Simulation summary

r2SCAN+rVV10 run on α-cristobalite SiO2(101) with 4.9 single silanols per nm², gain peak (mostly the symmetric C-H stretch of CH3 bonded to N) in the infrared difference spectrum (after less before, reacting groups only, field normal to the surface, 20 cm-1 line width) of the step Ge-O-H* + Hf(NMe2)4 → Ge-O-Hf(NMe2)3* + HNMe2 (earlier: GeCl4 binds at O-H and loses Cl as HCl, then H2O replaces the grafted group's Cl with OH, releasing HCl (three times)), 1.6 nm² cell (remark: such values missed their lab check in r2SCAN+rVV10; the product may have lower forms) finished: harmonic wavenumber = 2936 cm-1
rev-vdW-DF2 run on hydroxylated m-HfO2(-111) surface (OH coverage: 2.3 nm⁻² terminal, 2.3 nm⁻² bridging), band of the torsion of OH bonded to Hf (one mode per cell) at the reacting site before the step O-H* + O-MoO2Cl* → (O)2MoO2* + HCl (earlier: MoO2Cl2 binds at O-H and loses Cl as HCl), slab model with a cell area of 1.3 nm² (remark: such values missed their lab check in r2SCAN+rVV10; other bonds also changed, which the equation doesn't show) finished: harmonic wavenumber = 513 cm-1